IrCo7Si8 [No. 146], Mn-for-Co substitution (Mn_Co) (site 3 of 3), 1 in 14 / HSE06 (remark: doubtful: it includes the strain energy of another functional's geometry) / substitution energy: 1.7 eV
SrRh2SiGe [No. 129] / r2SCAN+SOC (remark: doubtful) / electronic density of states near the Fermi level (within about 0.2 eV): 0.512 states/eV per atom
IrPt8(0 0 1) surface [No. 139], 5.8 Å film / r2SCAN+SOC / computed E_g: 0.0 eV
ditin trisulfide (Sn2S3), neutral vacant Sn site (Va_Sn) (6-fold site) in a sheet, 30-atom cell / HSE06 (remark: doubtful) / VBM depth below vacuum: 6.3 eV